Simulation summary

PBEsol (partly with r2SCAN force constants) + T-matrix predicts that H replacing C in 4H-SiC (4H polytype, H displaced from the quasi-cubic C site, q = +1) (remark: not checked against measurements; the defect's scattering is probably a little low; a charged defect's resonance can depend on the cell's size; from a small supercell, whose images affect the defect strongly; rough, as an atom is too loosely held to be harmonic) has a lowest resonant phonon-scattering frequency, sharp or broad, from the scattering phase shifts of 3.7 THz.

PBEsol (partly with r2SCAN force constants) + T-matrix gives H replacing N in AlN (spin-1/2 defect with net charge -1, off-site H in a vacancy-interstitial-type geometry) (remark: not checked against measurements; the defect's scattering is probably a little low; a charged defect's resonance can depend on the cell's size; leaves out scattering by the defect's spin or reorientation; the change in the bonds probably reaches beyond the atoms calculated; from a small supercell, whose images affect the defect strongly) a lowest resonant phonon-scattering frequency, sharp or broad, from the scattering phase shifts of 3.5 THz.